{"compound": "wurtzite GaN", "space_group": "P63mc", "system": "P on N's site, charge +1, spin 1/2, about C1 symmetry, nucleus: Ga with 4 N at 1.92 to 1.97 Å, 4.98 Å from the atom with the most spin", "method": "hybrid DFT (HSE06)", "remark": "the isotropic part lacks core polarization", "isotropic ⁶⁹Ga hyperfine coupling a [MHz]": -26.3, "axial ⁶⁹Ga hyperfine coupling b (A∥ = a + 2b) [MHz]": 4.52}
{"compound": "beta-Ga2O3", "space_group": "C2/m", "system": "Zn on Ga's site, charge +1, spin 1, on the Ga site with 4 O at a mean 1.84 Å, about Cs symmetry, nucleus: Ga with 4 O at 1.82 to 1.87 Å, 3.22 Å from the atom with the most spin, mean of 2 alike", "method": "DD-PBE0 on HSE06 geometries", "remark": "the isotropic part lacks core polarization", "isotropic ⁶⁹Ga hyperfine coupling a [MHz]": -13.3, "axial ⁶⁹Ga hyperfine coupling b (A∥ = a + 2b) [MHz]": 0.27}